Computed values

H at the Σ3 (111)[1-10] symmetric tilt grain boundary (coherent twin) in fcc Ir, interstitial, 5.21 solute atoms per nm² / LAK + Landauer transport (remark: the same calculation in r2SCAN missed its lab check on pure metals' clean boundaries; the solute hardly binds there; the solute's site lies off the boundary plane; may not be converged) / added area-specific resistance vs. the undoped boundary 0.0322 fΩ m² / RA 0.132 fΩ m² / average probability of electron reflection 19.7 % / G/A (Landauer) 1.493 ×10¹⁵ S/m²
amorphous In-Ga-Zn-O (In:Ga:Zn = 5:1:6), Zn atom (with a share of the trapped electrons; neighbours O at 1.95, 1.97 and 2.12 Å; nearest metal Zn at 2.60 Å; 1.74 Å from the defect) at an O vacancy (charge 0; the missing O was bonded to 4 Zn; nearest metals Zn at 1.5 Å, Zn at 1.6 Å, Zn at 1.7 Å, Zn at 2.9 Å and Zn at 3.2 Å) / r2SCAN ΔSCF (remark: not checked against measurements; a learned potential made the glass) / EB(Zn 2p) − ⟨EB(Zn 2p, defect-free film)⟩ -0.26 eV
Co(iPr-amd)2 adsorbed on Co/Si-terminated CoSi(100) precovered with 14.1 Si per nm², 1.56 nm² cell, iPr-amd: N,N'-diisopropylacetamidinate / rev-vdW-DF2 / sum of net atomic Bader charges over the adsorbate -0.22 e / adsorbate-induced work function change -0.97 eV / ω_max of the adsorbate (harmonic) 3088 cm^-1
monoclinic Ga2O3, Na(Ga) center, Ga site in a shell of 6 O, mean radius 2.00 Å, charge states -1 and -2 with net moments of 1 μB and 0 μB respectively / hybrid DFT (HSE06) (remark: such values missed their lab check) / reorganisation energy λ for q = -1, starting at the q = -2 equilibrium geometry 0.93 eV / electron–phonon coupling strength (Huang–Rhys factor) in charge state -1, from the geometry of charge state -2 24 / effective phonon energy ħΩ in charge state -1, along the -1/-2 configuration coordinate 30 meV / reorganisation energy λ for q = -2, starting at the q = -1 equilibrium geometry 1.30 eV / electron–phonon coupling strength (Huang–Rhys factor) in charge state -2, from the geometry of charge state -1 31 / effective phonon energy ħΩ in charge state -2, along the -1/-2 configuration coordinate 36 meV
Hf atom occupying an Ni site in amorphous Ni50Zr50, average over sites / DFT (r2SCAN) (remark: a learned potential made the glass) / net Bader charge of Hf 0.12 e / volume of the Bader basin of Hf 20.6 Å^3 / magnetic moment on Hf 0 Bohr magnetons / NN distance around Hf 2.62 Å
cubic TaC (Fm-3m, #225), free-standing [111] nanowire (d = 0.43 nm), 10 atoms per unit cell, composition Ta5C5 / RPBE on rescaled r2SCAN geometries (remark: not checked against measurements; partly reconstructed from the ideal cut; run without spin, though it may be magnetic) / energy ΔE above the bulk crystalline phase (T = 0 K) 2.048 eV per atom / energy relative to bulk, normalised to the nominal surface area (T = 0 K) 3.11 J m-2
fluorinated monoclinic HfO2(-111), with 18.3 F per nm², one impact of a neutral 50 eV Xe atom, incident along the normal, on a line that passes 1.14 Å from F 1.0 Å above the top and 1.30 Å from Hf 0.5 Å below the top, slab at 0 K, depths below the host's highest atom, negative above it / r2SCAN molecular dynamics (remark: one trajectory, not a mean) / PE gain (t = 412.5 fs) 18.36 eV / PE gain (t = 454.5 fs) 17.26 eV
hexagonal VN (P-6m2, #187), rhenium diffusing by the vacancy mechanism, occupying the V lattice site, associated with a missing V atom / DFT (r2SCAN) (remark: not checked against measurements) / Eb(solute–vacancy), with Eb > 0 for attraction 0.54 eV
bare Si(001) slab with the (2×1) reconstruction, band of the Si-H stretch of SiH bonded to three Si (one mode per cell) at the reacting site after the step GeH3CH3(g) → GeH2CH3* + H* (at the two atoms of one dimer (bare Si and bare Si)), 2.4 nm² supercell / rev-vdW-DF2 (remark: the product may have lower forms) / average length of the bonds undergoing the stretching vibration 1.507 Å
hydrogen interstitial defect in a-In-Hf-O, In/Hf = 5/1, sample #4, 155 atoms / HSE06 (relaxed in HSE06) + transition-state theory with r2SCAN prefactors (remark: a learned potential made the glass; the activation energy is too high, to judge by measurements on In-Ga-Zn oxides) / log10 of the defect diffusivity in cm²/s, charge +1, 100 °C -18.6 / log10 of the defect diffusivity in cm²/s, charge +1, 200 °C -14.9 / log10 of the defect diffusivity in cm²/s, charge +1, 300 °C -12.5 / log10 of the defect diffusivity in cm²/s, charge +1, 400 °C -10.8
otherwise H-passivated 4H-SiC (11-20) surface, reaction AlCl3(g) → AlCl2* + Cl* (dissociative adsorption; AlCl2 goes to the C atom and Cl to the Si atom) at two bonded surface atoms (bare Si and bare C), 1.07 nm² surface cell / r2SCAN+rVV10 (remark: the saddle covers only a later part of the step; charges from the smooth valence density) / Bader net charge of the atoms supplied by the gas, at the transition state -0.05 e
the aqueous conversion of [Ti(NH3)(OH)4(H2O)] (distorted octahedral, singlet) to [Ti(NH3)(OH)4] (trigonal bipyramidal, singlet), balanced by liquid water / PBE0-D3(BJ)/SMD//B3LYP-D4 with no outer waters (remark: not checked against measurements) / standard Gibbs energy change (ΔG°, 25 °C) -14.9 kJ/mol
V_O defect in the vicinity of the interface between Al2O3 and the In-terminated (001) surface of InP, 0.1 Å into the amorphous Al2O3 from interface 1, the upper cation-terminated (001) face of InP against Al2O3 / hybrid DFT (HSE06) (remark: one site in one model; includes a wider rearrangement of the stack; a lower structure may be missing; this method missed its lab check) / thermodynamic charge-state transition energy (+2/0) from the valence band top of InP 0.40 eV
Mo((CH3)3CN)2Cl2(ads) → Mo((CH3)3CN)2Cl(ads) + Cl(ads) on the Mo(110) surface precovered with 14.3 Al atoms per nm², 1.75 nm² surface supercell / harmonic transition-state theory on r2SCAN+rVV10//rev-vdW-DF2 (remark: the same calculation in rev-vdW-DF2 missed its lab check on clean surfaces' barriers; an adsorbed state may be short-lived; it may split as it lands; may be too fast, as any rise to the separated fragments isn't counted) / base-10 logarithm of the forward reaction rate constant in s⁻¹ at 200 °C 12.5 / base-10 logarithm of the forward reaction rate constant in s⁻¹ at 300 °C 12.6 / base-10 logarithm of the forward reaction rate constant in s⁻¹ at 400 °C 12.7
reaction of [Rh(H2O)6]³⁺ with NH2OH in water to yield [Rh(NH2OH)(H2O)5]³⁺ and H2O, ligand, in any protonation state: hydroxylamine / PBE0-D3(BJ)/SMD//B3LYP-D4 with 12 explicit outer waters (remark: the same calculation in ωB97M-V/SMD missed its lab check; the method's mean absolute error on like measurements is 3.3 log units) / log10 of the complex formation constant at 25 °C 11.3
hydrogen interstitial defect in a-Ga-Zn-O, Ga/Zn = 1/2 / HSE06 (relaxed in HSE06) + transition-state theory with r2SCAN prefactors (remark: a learned potential made the glass; the activation energy is too high, to judge by measurements) / sample-to-sample standard deviation of the diffusion activation energy, charge +1, 100–400 °C 0.16 eV